When In3Sr2Ba (space group P4/mmm, No. 123) is calculated with r²SCAN, the formation energy per atom is -0.53 eV atom⁻¹. When PtSnS2Te2 (space group Imm2, No. 44) is calculated with WC (remark: doubtful: it includes the strain energy of another functional's geometry), the formation energy per atom is -0.25 eV atom⁻¹. We ran PET-MAD-S 1.6 (machine-learned potential) on PtK2 (space group Fm-3m, No. 225) and found that its formation energy per atom is -0.05 eV atom⁻¹. We ran GGA-PBEsol on Ag4CuNi6Ir (space group Imm2, No. 44) and found that its formation energy per atom is 0.25 eV atom⁻¹. We ran MACE-MPA-0 (machine-learned potential) on Ru2MoHf3 (space group P4/mmm, No. 123) and found that its formation energy per atom is -0.55 eV atom⁻¹. When Sr2Y2Au2Se3S3 (space group Pm) is calculated with HSE, the formation energy per atom is -1.66 eV atom⁻¹. We ran r²SCAN+D3(BJ) on Sn2TiS4Te2 (space group Cm, No. 8) and found that its formation energy per atom is -0.67 eV atom⁻¹. We ran HSE on Cu2Ag2TiTe4 (space group C2) and found that its formation energy per atom is -0.42 eV atom⁻¹. When Mo4W3Ta (space group Immm, No. 71) is calculated with PET-OMat-S (machine-learned potential), the formation energy per atom is -0.06 eV atom⁻¹. When Z-phase CrTaN (space group P4/nmm, No. 129) is calculated with r²SCAN, the formation energy per atom is -0.81 eV atom⁻¹. We ran PET-OMat-S (machine-learned potential) on CaRhSb2 (space group P4/nmm) and found that its formation energy per atom is -0.66 eV atom⁻¹. When Al4PtCuMo8Nb2 (space group Cm, No. 8) is calculated with vdW-DF3-opt1 (remark: doubtful: it includes the strain energy of another functional's geometry), the formation energy per atom is -0.15 eV atom⁻¹. We ran HSE on WUC2 (space group Pnma, No. 62) (remark: doubtful: it includes the strain energy of another functional's geometry) and found that its formation energy per atom is -0.41 eV atom⁻¹. We ran r²SCAN+rVV10 on a two-dimensional structure of OsLi2Cl6 (space group R-3, No. 148) (1L nanosheet) and found that its formation energy per atom is -1.27 eV atom⁻¹. When Ta5TiGe3 (space group R3, No. 146) is calculated with MS1, the formation energy per atom is 0.02 eV atom⁻¹. When AlGaMgSe2STe (space group P1, No. 1) is calculated with SCAN+rVV10, the formation energy per atom is -0.94 eV atom⁻¹.